adlayer of dmbd on Ru(0001), 1.02 nm² cell, dmbd: 2,3-dimethylbutadiene by RPBE//rev-vdW-DF2 (remark: not checked against measurements) -> adsorption energy per adsorbate averaged over the adlayer, 1.0 per square nanometre, negative if bound -0.68 eV, adsorption energy per adsorbate averaged over the adlayer, 2.0 per square nanometre, negative if bound -0.30 eV, adsorption energy per adsorbate averaged over the adlayer, 2.9 per square nanometre, negative if bound 0.16 eV
CO adsorbate layer on the mixed Mo–Si termination of tetragonal MoSi2(110), surface cell area 1.25 nm² by r²SCAN+rVV10//rev-vdW-DF2 (remark: not checked against measurements) -> adsorption energy per adsorbate averaged over the adlayer, 0.8 per square nanometre, negative if bound -2.08 eV, adsorption energy per adsorbate averaged over the adlayer, 2.4 per square nanometre, negative if bound -2.11 eV, adsorption energy per adsorbate averaged over the adlayer, 5.6 per square nanometre, negative if bound -2.14 eV, adsorption energy per adsorbate averaged over the adlayer, 6.4 per square nanometre, negative if bound -1.95 eV, adsorption energy per adsorbate averaged over the adlayer, 8.0 per square nanometre, negative if bound -1.64 eV, adsorption energy per adsorbate averaged over the adlayer, 11.2 per square nanometre, negative if bound -1.25 eV
adlayer of tmeda on Si-terminated NiSi2(111), 1.15 nm² cell, tmeda: tetramethylethylenediamine by r²SCAN+rVV10//rev-vdW-DF2 (remark: not checked against measurements) -> adsorption energy per adsorbate averaged over the adlayer, 0.9 per square nanometre, negative if bound -1.73 eV, adsorption energy per adsorbate averaged over the adlayer, 2.6 per square nanometre, negative if bound -1.39 eV
adlayer of tmeda on Ni/Si-terminated NiSi(111), 1.16 nm² cell, tmeda: tetramethylethylenediamine by RPBE//rev-vdW-DF2 (remark: not checked against measurements) -> adsorption energy per adsorbate averaged over the adlayer, 0.9 per square nanometre, negative if bound 0.08 eV, adsorption energy per adsorbate averaged over the adlayer, 1.7 per square nanometre, negative if bound 0.14 eV, adsorption energy per adsorbate averaged over the adlayer, 2.6 per square nanometre, negative if bound 0.20 eV
N(CH3)3 adlayer on the Mo(110) surface, surface cell area 1.12 nm² by optB88-vdW//rev-vdW-DF2 -> adsorption energy per adsorbate averaged over the adlayer, 0.9 per square nanometre, negative if bound -1.24 eV, adsorption energy per adsorbate averaged over the adlayer, 1.8 per square nanometre, negative if bound -1.17 eV, adsorption energy per adsorbate averaged over the adlayer, 2.7 per square nanometre, negative if bound -1.03 eV, adsorption energy per adsorbate averaged over the adlayer, 3.6 per square nanometre, negative if bound -0.87 eV
PF3 adlayer on the Ir(111) surface, surface cell area 1.03 nm² by rev-vdW-DF2 -> adsorption energy per adsorbate averaged over the adlayer, 1.0 per square nanometre, negative if bound -1.96 eV, adsorption energy per adsorbate averaged over the adlayer, 1.9 per square nanometre, negative if bound -1.97 eV, adsorption energy per adsorbate averaged over the adlayer, 2.9 per square nanometre, negative if bound -1.98 eV, adsorption energy per adsorbate averaged over the adlayer, 3.9 per square nanometre, negative if bound -2.00 eV, adsorption energy per adsorbate averaged over the adlayer, 4.8 per square nanometre, negative if bound -1.77 eV, adsorption energy per adsorbate averaged over the adlayer, 5.8 per square nanometre, negative if bound -1.56 eV
AlF adlayer on the Rh(211) surface, surface cell area 1.07 nm² by r²SCAN+rVV10//rev-vdW-DF2 (remark: not checked against measurements; the slab's lower magnetic state isn't used) -> adsorption energy per adsorbate averaged over the adlayer, 0.9 per square nanometre, negative if bound -4.48 eV, adsorption energy per adsorbate averaged over the adlayer, 5.6 per square nanometre, negative if bound -4.72 eV, adsorption energy per adsorbate averaged over the adlayer, 11.2 per square nanometre, negative if bound -4.45 eV
PF3 adlayer on the Mo/N-terminated β-Mo2N(001) surface, surface cell area 1.08 nm² by RPBE//rev-vdW-DF2 (remark: not checked against measurements; at best metastable in rev-vdW-DF2) -> adsorption energy per adsorbate averaged over the adlayer, 0.9 per square nanometre, negative if bound -0.86 eV, adsorption energy per adsorbate averaged over the adlayer, 3.7 per square nanometre, negative if bound -0.71 eV, adsorption energy per adsorbate averaged over the adlayer, 4.6 per square nanometre, negative if bound -0.55 eV
(110) facet of NiAl, Al/Ni-terminated, with adsorbed NO, surface cell area 0.94 nm² by rev-vdW-DF2 (remark: not checked against measurements; at best metastable in rev-vdW-DF2) -> adsorption energy per adsorbate averaged over the adlayer, 12.8 per square nanometre, negative if bound -1.54 eV
NO-covered Ni-terminated δ-Ni2Si(100), indexed with b < a < c, surface cell area 1.05 nm² by r²SCAN+rVV10//rev-vdW-DF2 (remark: not checked against measurements; the surface itself rearranges) -> adsorption energy per adsorbate averaged over the adlayer, 11.5 per square nanometre, negative if bound -1.55 eV, adsorption energy per adsorbate averaged over the adlayer, 13.4 per square nanometre, negative if bound -1.42 eV
N(CH3)3 adlayer on the Ni(111) surface, surface cell area 0.85 nm² by rev-vdW-DF2 (remark: not checked against measurements) -> adsorption energy per adsorbate averaged over the adlayer, 1.2 per square nanometre, negative if bound -1.11 eV, adsorption energy per adsorbate averaged over the adlayer, 2.4 per square nanometre, negative if bound -0.86 eV
C6H6 adlayer on Al-terminated Al3Ti(110), surface cell area 1.87 nm² by RPBE//rev-vdW-DF2 (remark: not checked against measurements; at best metastable in rev-vdW-DF2; a forced packing, past saturation) -> adsorption energy per adsorbate averaged over the adlayer, 4.3 per square nanometre, negative if bound 2.42 eV
adlayer of iPr-dad on Si-terminated CoSi2(111), 1.49 nm² cell, iPr-dad: 1,4-diisopropyl-1,4-diazabutadiene by optB88-vdW//rev-vdW-DF2 (remark: not checked against measurements) -> adsorption energy per adsorbate averaged over the adlayer, 0.7 per square nanometre, negative if bound -2.55 eV, adsorption energy per adsorbate averaged over the adlayer, 1.3 per square nanometre, negative if bound -2.55 eV, adsorption energy per adsorbate averaged over the adlayer, 2.0 per square nanometre, negative if bound -2.04 eV
N(CH3)3 adlayer on the Pt(111) surface, surface cell area 1.29 nm² by rev-vdW-DF2 -> adsorption energy per adsorbate averaged over the adlayer, 0.8 per square nanometre, negative if bound -1.42 eV, adsorption energy per adsorbate averaged over the adlayer, 1.6 per square nanometre, negative if bound -1.27 eV, adsorption energy per adsorbate averaged over the adlayer, 2.3 per square nanometre, negative if bound -1.15 eV, adsorption energy per adsorbate averaged over the adlayer, 3.1 per square nanometre, negative if bound -0.95 eV
an adlayer of PF3 on Al-terminated RuAl(100), 1.07 nm² cell by rev-vdW-DF2 (remark: not checked against measurements) -> adsorption energy per adsorbate averaged over the adlayer, 0.9 per square nanometre, negative if bound -1.81 eV, adsorption energy per adsorbate averaged over the adlayer, 1.9 per square nanometre, negative if bound -1.70 eV, adsorption energy per adsorbate averaged over the adlayer, 2.8 per square nanometre, negative if bound -1.58 eV
an adlayer of NO on N-terminated ε-TaN(10-11), 1.12 nm² cell by RPBE//rev-vdW-DF2 (remark: not checked against measurements; the surface itself rearranges; at best metastable in rev-vdW-DF2) -> adsorption energy per adsorbate averaged over the adlayer, 6.3 per square nanometre, negative if bound -2.13 eV